## MgZnSn₄O₁₀ in Amm2, +2% biaxial strain in the (001) plane
rigid-ion Morse (force field) results
elastic strain energy: 9.592 meV/atom
mean biaxial stress (tension positive): 5.755 GPa

## Ba₃Si₆N₂O₁₂ in P3̄, -2% uniaxial strain along [1-100]
PET-MAD-S 1.6 (machine-learned potential) results
elastic strain energy: 2.250 meV/atom
axial stress under uniaxial loading (tensile positive): -2.592 GPa

## YLuV₂O₈ in I4̄m2, +3% biaxial strain in the (001) plane, other dimensions held
PET-OMAD-S+D3(BJ) (machine-learned potential) results
elastic strain energy: 18.69 meV/atom
mean biaxial stress (tension positive): 7.111 GPa

## Ni₃Hg₂Ga in P4/mmm, +0.75% uniaxial strain along [110]
PET-OMat-S (machine-learned potential) results
elastic strain energy: 0.255 meV/atom
axial stress under uniaxial loading (tensile positive): 0.756 GPa

## TiSn₂S₆ in P3̄m1, +2.4% biaxial strain in the (0001) plane
PBE+D3(BJ) results
elastic strain energy: 10.95 meV/atom
mean biaxial stress (tension positive): 3.415 GPa

## antifluorite disodium sulfide, +0.5% biaxial strain in the (001) plane
DFT (PBE) results
elastic strain energy: 0.022 meV/atom
mean biaxial stress (tension positive): 0.302 GPa

## Cd4S3Se in C2/m, -1% biaxial strain in the (001) plane
DFT (r2SCAN) results
elastic strain energy: 2.136 meV/atom
mean biaxial stress (tension positive): -1.437 GPa

## MgZn₃O₄ in Amm2, -2% uniaxial strain along [100]
rigid-ion Morse (force field) results
elastic strain energy: 1.540 meV/atom
axial stress under uniaxial loading (tensile positive): -2.017 GPa

## zeta phase FeZn₁₃, -1% biaxial strain in the (001) plane
MACE-MPA-0 (machine-learned potential) results
elastic strain energy: 1.099 meV/atom
mean biaxial stress (tension positive): -1.233 GPa

## Ca2FeSbO6 in P21/m, +4.5% biaxial strain in the (100) plane, other dimensions held
MACE-MPA-0 (machine-learned potential) results
remark: not the ground state
elastic strain energy: 47.62 meV/atom
mean biaxial stress (tension positive): 12.58 GPa

## Mg₂ZnO₃ in Immm, +1% biaxial strain in the (010) plane
revPBE results
elastic strain energy: 1.620 meV/atom
mean biaxial stress (tension positive): 2.470 GPa

## TlTaO4 in Cmc21, +0.8% biaxial strain in the (001) plane
MACE-MPA-0 (machine-learned potential) results
elastic strain energy: 1.265 meV/atom
mean biaxial stress (tension positive): 1.746 GPa